Calculated properties

The C-F pair (C_Al–F_O) in alpha-Al2O3 in #167 (charge +3, spin 1/2, about C1 symmetry, nucleus: O with 3 Al at 1.80 to 1.85 Å, 2.65 Å from the atom with the most spin) was studied in HSE06, where its isotropic ¹⁷O HFCC equals -6.30 MHz, its axial component of the ¹⁷O hyperfine tensor, (A∥ − A_iso)/2 equals -5.11 MHz, its e²qQ/h for ¹⁷O equals 3.81 MHz, its EFG asymmetry parameter η equals 0.34, its ∫(ρ↑ − ρ↓) dV over the atom's Voronoi cell equals 0.027 electrons and its site-projected net spin of s character (PAW sphere) equals 0.001 electrons.